Calculations on ZnCd2CaO4 (P3m1) with PET-OMat-S (machine-learned potential) yield an atomic volume of 16.1 Å^3/atom.

Calculations on ScLuSi2O7 (C2) with PBE yield a reciprocal of the direction-averaged inverse hole effective mass of 3.086 m₀.

Calculations on NbTaC2 (P-6m2) with PBE yield a formation energy from the elements of -0.48 eV atom⁻¹.

Calculations on Bi2LaLiO7 (I-4m2) (+5.4% shear, axes [100] and [001]) with r²SCAN (remark: doubtful) yield a DOS near E_F (about ±0.4 eV) of 0.079 states/eV per atom.